formula	space group	system	theory	result
lithium copper plutonium sulfide (Li2Cu2PuS4)	#12	-	r2SCAN	formation energy from the elements -1.19 eV atom⁻¹
bismuth copper nickel oxide (BiCu3Ni4O12)	#204	-	r²SCAN+U	intensity reflection coefficient at 450 nm 27 %; intensity reflection coefficient at 550 nm 28 %; intensity reflection coefficient at 633 nm 32 %; intensity reflection coefficient at 650 nm 32 %
iron nickel arsenide (FeNiAs6)	#12	-	r2SCAN	iron 3d occupation number per atom 7.1; occupied Fe 3d band centre relative to EF -1.62 eV; nickel 3d occupation number per atom 8.7; occupied Ni 3d band centre relative to EF -2.96 eV; arsenic 4s occupation number per atom 1.7; occupied As 4s band centre relative to EF -11.15 eV
Cs2RbBi intermetallic	#194	-	r²SCAN+rVV10	shortest Rb–Bi distance 3.73 Å; nearest-neighbour Cs–Cs distance 3.95 Å
Cs2SrCdSb2	Pmc21	-	r²SCAN with spin–orbit coupling	VB spin splitting 12 meV; valence-band spin-splitting coefficient α 0.46 eV Å; magnitude of the conduction-band spin splitting 5 meV; spin-splitting coefficient α for conduction electrons 0.41 eV Å
Na2HI	#129	-	r2SCAN	energy offset between the first and second valence bands 0.05 eV
SrMg2As2	P-3m1	-	r²SCAN+rVV10	average atomic basin volume of strontium from Bader analysis 19.7 Å^3; average atomic basin volume of magnesium from Bader analysis 7.0 Å^3; average atomic basin volume of arsenic from Bader analysis 45.1 Å^3
Na2PuF8	I4/mmm	-	r2SCAN	saturation magnetic polarisation Js 0.15 T
bismuth aluminum oxide (Bi3Al5O12)	#230	-	r2SCAN	O quadrupolar coupling magnitude 1.13 MHz; highest nuclear quadrupole resonance frequency of oxygen 0.323 MHz
Mg30ZnNbO32	P4/mmm	-	r2SCAN	Nv at 300 K 1.6e+21 cm⁻³; E(VB) − E(VB−1) in the spin channel of the valence-band maximum 0.00 eV
TiVCo2	P4/mmm	-	r2SCAN	average volume per atom 12.7 Å³/atom
strontium copper phosphide (Sr6Cu3P5)	#105	-	r²SCAN+rVV10 shifted to the HSE06 gap	RI at 589 nm (polarization ⊥ c) 3.42; refractive index nc at 589 nm 3.66
ScP2O7	P21	-	r2SCAN	compression modulus 56 GPa
Ce2Ir3Be intermetallic	#166	-	r2SCAN	Bader partial charge averaged over Ce sites 1.34 e; Bader partial charge averaged over Ir sites -1.39 e; Bader partial charge averaged over Be sites 1.48 e
ZnInAl intermetallic	#11	-	r2SCAN	zinc 3d occupation number per atom 9.9; occupied Zn 3d band centre relative to EF -7.96 eV; indium 5s occupation number per atom 1.3; occupied In 5s band centre relative to EF -4.89 eV; indium 5p occupation number per atom 2.0; occupied In 5p band centre relative to EF -3.45 eV
molybdenum nitride (Mo4N3)	#44	-	r2SCAN	calculated energy gap 0.00 eV
Bi2PdIrO8	P2/m	193Ir Mössbauer spectrum	r2SCAN	Ir Mössbauer isomer shift with respect to iridium metal 0.02 mm/s
SrPtBi intermetallic	#187	-	r²SCAN+rVV10	avg. Im ε_inter for λ from 800 to 2500 nm 11
potassium plutonium bromide (K3PuBr7)	#8	-	r²SCAN+rVV10	density of states effective mass for electrons 7.4 m₀; effective density of states in the conduction band at 300 K 5.1e+20 cm⁻³; separation between the lowest conduction band and the next one of the same spin 0.20 eV; absolute energy difference between the majority- and minority-spin conduction band edges 1.28 eV; hole effective mass 3.9 m₀; effective hole mass for density of states calculations 4.8 m₀
potassium silver protactinium selenide (KAgPaSe3)	#63	-	r²SCAN+rVV10	density of states effective mass for electrons 8.2 m₀; effective density of states in the conduction band at 300 K 5.9e+20 cm⁻³; separation between the lowest conduction band and the next one of the same spin 0.00 eV; effective hole mass for density of states calculations 27 m₀; Nv at 300 K 3.5e+21 cm⁻³; E(VB) − E(VB−1) in the spin channel of the valence-band maximum 0.00 eV
ScZrPSe	#160	-	r2SCAN	N(EF) 0.27 per eV per atom
cesium thallium magnesium iodide (Cs3TlMg2I8)	#164	-	r²SCAN+rVV10	calculated minimum vertical band gap in the presence of SOC 3.40 eV
C22H18Cl4O4	#12	-	r²SCAN+rVV10	density of states effective mass for electrons 4.3 m₀; effective density of states in the conduction band at 300 K 2.2e+20 cm⁻³; spacing of the two lowest CBs 2.62 eV; hole effective mass 1.0 m₀; effective hole mass for density of states calculations 4.9 m₀; Nv at 300 K 2.7e+20 cm⁻³
Y8P3SeS4	#166	-	r2SCAN	shear modulus of elasticity 59.5 GPa; E 147 GPa; ν 0.23; crystallographic density Dx 4.73 g/cm^3; inverse volume compressibility 91.2 GPa; universal anisotropy index A^U 0.77